dimerized Si(100) (2×1) with a single Br chemisorbed on every dimer atom, one impact of a neutral 50 eV Ar atom, at normal incidence onto a 0 K slab, aimed 0.1 Å from the highest Si, flight line 0.77 Å from Br (height 2.1 Å above the top) and 0.10 Å from Si (at the top) by r2SCAN+rVV10 on r2SCAN geometries (remark: not checked against measurements; not converged with the k-mesh; one trajectory, not a mean) -> ΔE from the pre-impact slab and free projectile to the relaxed slab and everything that left it, at rest 13.68 eV
bulk solid LaF₃ (P-3c1), etch reaction LaF3(s) + 2 CH3SH(g) → LaF(SCH3)2(g) + 2 HF(g) by RPBE//r2SCAN+rVV10 (remark: only r2SCAN+rVV10 has a lab check's verdict) -> ΔE_overall per atom removed 4.40 eV
bare rutile GeO2(110), ordered monolayer of the sulfonic acid C18H38O3S (R-SO3H → RSO3* + H*, R = octadecyl, H* on a surface anion) by optB88-vdW on rev-vdW-DF2 geometries (remark: not checked against measurements; sensitive to the slab's thickness; a small difference, which magnifies errors; at one density or more, not every molecule is bonded to the surface; at one density or more, protons moved, so the layer isn't quite the equation's product) -> energy change per molecule added on taking the packing density from 3.74 to 4.20 per nm² (negative if energy is released) -3.1 eV
WSSe bilayer undergoing AbA BcB → AbA CaC interlayer sliding, layers S-W-Se (lower) and Se-W-S (upper) counted from the bottom, +2% in-plane biaxial strain, sites labeled bottom to top, uppercase for anions and lowercase for cations by rev-vdW-DF2 (remark: not checked against measurements) -> lattice constant (fixed at the monolayer value under this strain) 3.298 Å, change in the potential step ΔV = V(vacuum above) − V(vacuum below) 94.9 mV, magnitude of ΔP_2D/2 on switching (out-of-plane dipole per unit area) 0.420 pC/m, 2D elastic stiffness constant C11 of the monolayer 117.9 N/m, 2D elastic stiffness constant C12 of the monolayer 23.3 N/m